{"formula": "NiAl", "sg": "Pm-3m", "case": "carbon atoms inserted at random interstitial positions, 6.1 defects per 100 lattice sites, starting position selected by DFT screening", "xc": "r²SCAN on PBEsol geometries", "remark": "the interstitials may not be on their most stable site; many interstitials left their starting site; a cell changed shape, which a film might not allow; not fully relaxed", "change in energy per interstitial (if begun instead on the site that a learned potential chose) [eV]": -0.02}